Co3V2MgSb3 (space group Imm2) was studied in DFT (r2SCAN), where its theoretical band gap E_g equals 0.68 eV.

K2SiS4 (space group C2/c) was studied in DFT (r2SCAN), where its shear modulus μ equals 6 GPa and its elastic modulus equals 16 GPa.

Ti2NaBrCl8 (space group C2/c) was studied in r2SCAN+U+rVV10, where its ΔE_f equals -1.73 eV per atom.

A (101)-oriented surface of Mo2Zr2C3 (space group C2/m) was studied in DFT (r2SCAN), where its work function equals 3.71 eV.